DFT results

Formula & Case & Functional & Remark & Nuclear quadrupole coupling constant C_Q of ¹⁷O [MHz] \\
\hline
low-density non-crystalline InGaZnO$_{4}$ (mass density 4.75 g/cm³) & O atom (bonded to 2 In and 1 Ga at 1.83 to 2.21 Å), quenched structure 8, no defects & HSE06 on r²SCAN geometries & such values missed their lab check; a learned potential made the glass & 5.53 \\